O-vacancy defect in a-In-Ga-Zn-O of metal composition In:Ga:Zn = 2:1:1 (atomic), realization no. 7 of the 171-atom cell by hybrid DFT (HSE06) (remark: a learned potential made the glass; not checked against measurements; the RPA puts such levels lower in energy) => (+2/0) charge transition level below the conduction band minimum, between the most stable site of each charge state -0.27 eV
interstitial O in amorphous In-Ga-Zn oxide (In:Ga:Zn = 3:1:2), at a site where it rests at charge 0 as a peroxide ion, with O bonded to Ga at 1.92 Å, Zn at 1.98 Å, and O bonded to Ga at 2.02 Å, Ga at 2.09 Å by DD-PBE0 (remark: a learned potential made the glass; not checked against measurements, and a related check on crystals missed; one site in one model) => transition level ε(0/2−) measured down from the CBM 0.91 eV, transition level ε(0/2−) measured from the VBM 2.03 eV
N on O's site in amorphous In-Ga-Zn oxide (In:Ga:Zn = 3:2:1), at an O site originally bonded to Ga at 1.98 Å, Ga at 2.11 Å, In at 2.12 Å, In at 2.19 Å by DFT (r2SCAN) (remark: a learned potential made the glass; not checked against measurements, and a related check on crystals missed; a single hole may be bound too weakly; one site in one model) => transition level ε(1+/0) measured down from the CBM 1.06 eV, transition level ε(0/1−) measured down from the CBM 0.68 eV, transition level ε(1+/0) measured from the VBM 0.26 eV, transition level ε(0/1−) measured from the VBM 0.64 eV
nitrogen substituting for oxygen in amorphous InGaZnO4 with a low density of 5.24 g/cm³, at the oxygen site bound to gallium at 1.86 and 1.88 Å and to zinc at 2.04 Å before defect formation by HISS (remark: a learned potential made the glass; not checked against measurements, and a related check on crystals missed; a single hole may be bound too weakly; one site in one model) => transition level ε(1+/0) measured down from the CBM 1.90 eV, transition level ε(0/1−) measured down from the CBM 0.90 eV, transition level ε(1+/0) measured from the VBM 1.63 eV, transition level ε(0/1−) measured from the VBM 2.63 eV